Compound, Space group, System, Theory, Remark, Result
gallium arsenide (GaAs), -, "hafnium-on-gallium substitution (Hf_Ga), net magnetization 0 μB (q = +1), 1 μB (q = 0)", HISS, such values missed their lab check, "spectral width of the emission at T = 0 K (e⁻ capture, initial q = +1) 0.10 eV; luminescence band width at 0 K for capture of a hole by the defect with charge 0 0.10 eV"
aluminum nitride (AlN), -, "vacancy-yttrium pair (V_Al–Y_Al), overall spin moment 2 μB when the defect charge is +1, 3 μB when it is 0, metastable arrangement when it is 0", HISS, the same atoms are lower as another defect; a lower electronic state was found; such values missed their lab check, "spectral width of the emission at T = 0 K (e⁻ capture, initial q = +1) 0.60 eV; luminescence band width at 0 K for capture of a hole by the defect with charge 0 0.63 eV"
beta-Ga2O3, -, "hydrogen-vacancy pair (H_i–V_O), O site with Ga coordination number 3 and average bond distance 1.91 Å, supercell moment 1 μB for charge +2, 0 μB for charge +1, metastable atomic arrangement for charge +1", DD-r²SCAN, one charge is never the lowest (negative U); the pair isn't bound at some charges; such values missed their lab check, "spectral width of the emission at T = 0 K (e⁻ capture, initial q = +2) 0.50 eV"
gallium nitride (GaN), -, "iridium-on-gallium substitution (Ir_Ga), net magnetization 0 μB (q = +2), 1 μB (q = +1)", HSE06, such values missed their lab check, "spectral width of the emission at T = 0 K (e⁻ capture, initial q = +2) 0.43 eV; luminescence band width at 0 K for capture of a hole by the defect with charge +1 0.41 eV"
4H-SiC, P63mc, "Cr on Si's site, on the quasi-cubic site of Si, net spin 3 μB at charge -1 and 4 μB at charge -2", HSE06, such values missed their lab check, luminescence band width at 0 K for capture of a hole by the defect with charge -2 0.40 eV
monoclinic indium gallium zinc oxide (InGaZnO4), "P2/m, monoclinic", "hydrogen-tungsten pair (H_i–W_In), ordered cation arrangement, at the In site with 6 O nearest neighbours, mean distance 2.19 Å, net magnetization 1 μB in charge state +3 and 2 μB in charge state +2", HISS, the pair isn't bound at some charges; such values missed their lab check, luminescence band width at 0 K for capture of a hole by the defect with charge +2 0.51 eV
zinc-blende SiGe, F-43m, "vacancy of Ge next to interstitial F, an ordered alloy, net spin 0 μB at charge +1 and 1 μB at charge 0", HISS, the same atoms are lower as another defect; one charge is never the lowest (negative U); such values missed their lab check, "spectral width of the emission at T = 0 K (e⁻ capture, initial q = +1) 0.11 eV"
monoclinic HfO2, -, "ruthenium in an interstitial position (Ru_i), net magnetization 1 μB (q = +3), 2 μB (q = +2)", DD-r²SCAN, a lower electronic state was found; the spin is unsure; such values missed their lab check, "spectral width of the emission at T = 0 K (e⁻ capture, initial q = +3) 0.68 eV"
beta-Si3N4, -, "rhodium in an interstitial position (Rh_i), net magnetization 1 μB (q = -2), 0 μB (q = -3)", HISS, one charge is never the lowest (negative U); the same atoms are lower as another defect; such values missed their lab check, luminescence band width at 0 K for capture of a hole by the defect with charge -3 0.54 eV
hafnon (HfSiO4), -, "silicon vacancy (V_Si), overall spin moment 1 μB when the defect charge is -1, 2 μB when it is -2, metastable arrangement when it is -1", HSE06, may be a broken-symmetry spin state; one charge is never the lowest (negative U); the spin is unsure; such values missed their lab check, "spectral width of the emission at T = 0 K (e⁻ capture, initial q = -1) 0.45 eV; luminescence band width at 0 K for capture of a hole by the defect with charge -2 0.46 eV"
Si, -, "substitutional silver impurity (Ag_Si), net magnetization 1 μB (q = 0), 2 μB (q = -1)", HISS, the spin is unsure; such values missed their lab check, luminescence band width at 0 K for capture of a hole by the defect with charge -1 0.09 eV
monoclinic ZrO2, -, "mercury-on-zirconium substitution (Hg_Zr), overall spin moment 0 μB when the defect charge is 0, 1 μB when it is -1, metastable arrangement when it is 0", HISS, a lower electronic state was found; one charge is never the lowest (negative U); such values missed their lab check, "spectral width of the emission at T = 0 K (e⁻ capture, initial q = 0) 0.55 eV"
α-Al2O3, R-3c, "Sb on Al's site, net spin 0 μB at charge 0 and 1 μB at charge -1", DD-r²SCAN, such values missed their lab check, luminescence band width at 0 K for capture of a hole by the defect with charge -1 0.62 eV
alpha-quartz SiO2, P3221, "Mg on Si's site next to Sn on Si's site, net spin 1 μB at charge +1 and 0 μB at charge 0", DD-r²SCAN, it has rearranged away from the named sites; the same atoms are lower as another defect; such values missed their lab check, "spectral width of the emission at T = 0 K (e⁻ capture, initial q = +1) 0.65 eV; luminescence band width at 0 K for capture of a hole by the defect with charge 0 0.65 eV"
diamond (C), -, "substitutional mercury impurity (Hg_C), net magnetization 2 μB (q = 0), 1 μB (q = -1)", DD-r²SCAN, the spin is unsure; such values missed their lab check, "spectral width of the emission at T = 0 K (e⁻ capture, initial q = 0) 0.17 eV; luminescence band width at 0 K for capture of a hole by the defect with charge -1 0.18 eV"